DFT results

| compound | symmetry | case | measured | method | remark | result |
|---|---|---|---|---|---|---|
| CsSrInBr₆ (cesium strontium indium bromide) | P312, No. 149 | - | - | GGA-PBEsol | - | formation energy -1.6 eV/atom |
| intermetallic Ta₅Rh | P4/mmm, No. 123 | -2% biaxial strain in the (001) plane | - | GGA-PBEsol | - | lowest optical phonon at the zone centre (negative if imaginary) 78.06 cm⁻¹ |
| Zn₂HfO₄ (zinc hafnium oxide) | C2/m, No. 12 | -0.5% biaxial strain in the (010) plane | - | HSE | - | lowest optical phonon at the zone centre (negative if imaginary) 81.03 cm⁻¹ |
| intermetallic AlNb₄ | I4/m, No. 87 | - | - | r²SCAN | - | density 7.448 g/cm³; mean distance to the nearest neighbour 2.829 Å; lattice constant a 7.200 Å; lattice constant c 3.428 Å; mean distance from the Nb site to its 14 nearest neighbours 3.038 Å |
| NaH₂N | P4̄2₁m, No. 113 | -1.5% biaxial strain in the (001) plane | - | rVV10 | - | lowest optical phonon at the zone centre (negative if imaginary) 139.7 cm⁻¹ |
| BaCd₃Te₄ (barium cadmium telluride) | Cmmm, No. 65 | - | - | PET-MAD-S 1.6 (machine-learned potential) | - | formation energy -0.8 eV/atom |
| NaAlS2 | R-3m | - | - | AFQMC | - | cohesive energy 3.814 eV/atom |
| intermetallic Sc₄Zr | I4/m, No. 87 | - | - | r2SCAN+D3(BJ)+SOC | - | density of states within about 0.2 eV of the Fermi level 1.345 states/eV per atom |
| intermetallic Sc₃CoIn₂ | P4/mmm, No. 123 | - | - | r²SCAN | - | volume 20 Å³/atom |
| K₃La₂YTe₆ (potassium lanthanum yttrium telluride) | C2/m, No. 12 | - | - | HSEsol | - | calculated band gap 2.1 eV |
| CsCu₄P₃ (cesium copper phosphide) | R3̄m, No. 166 | - | - | r²SCAN | - | volume 19 Å³/atom |
| InGaPoSe₂ | Cc, No. 9 | - | - | GGA-PBEsol | - | mean distance from the Po site to its 2 nearest neighbours 2.746 Å |
| intermetallic TaW₅ | Cmmm, No. 65 | -3.6% uniaxial strain along [001], other dimensions held | - | r²SCAN | - | lowest optical phonon at the zone centre (negative if imaginary) 155.5 cm⁻¹ |
| In₈P₃As₄Sb | Pm, No. 6 | - | - | r²SCAN | - | formation energy -0.3 eV/atom |
| CdO | R3m | -1% uniaxial strain along [0001] | unstrained CdO (phase not stated): smallest direct gap 2.28 eV (100 K, thermoreflectance) | B3LYP+SOC | - | calculated smallest direct gap 1.358 eV; energy relative to the unstrained cell 0.423 meV/atom; uniaxial stress, positive in tension -0.804 GPa |
| TiMo₂S₄Se₂ | P3̄m1, No. 164 | - | - | r2SCAN+rVV10 | - | elastic constant C33 42.95 GPa; elastic constant C44 15.58 GPa; Poisson's ratio (Hill average) 0.209 |
| L12 TiIr3 | Pm-3m | - | - | r²SCAN | - | resistivity at 300 K 13 μΩ cm |
| intermetallic Ti₄MoWAl₆ | C2/m, No. 12 | +1.6% uniaxial strain along [010], other dimensions held | - | r2SCAN+SOC | - | calculated band gap 0.0 eV |
| HfTaSi₂O₇ | C2, No. 5 | - | - | GGA-PBEsol | - | formation energy -2.6 eV/atom |
| Cd2Hg2ZnTe5 | Cm | - | - | vdW-DF2 | - | volume 39 Å³/atom |
| Ta₄GeC₂P | P6̄m2, No. 187 | - | - | r2SCAN-L | - | calculated band gap 0.0 eV |
| CsK₄CuO₂Se | P4/mmm, No. 123 | -1.5% uniaxial strain along [001] | - | GGA-PBEsol | without LO-TO splitting | highest zone-center phonon 645 cm-1 |
| NaBeSb (sodium beryllium antimonide) | P4/nmm, No. 129 | on the lattice of NaBeAs | - | r²SCAN | - | mean distance to the nearest neighbour 2.594 Å; mean distance from the Sb site to its 4 nearest neighbours 2.441 Å |
| intermetallic MnAu | P4/mmm, No. 123 | - | MnAu (phase not stated): band gap 0 eV (metallic, no gap) | r²SCAN | - | calculated band gap 0.0 eV |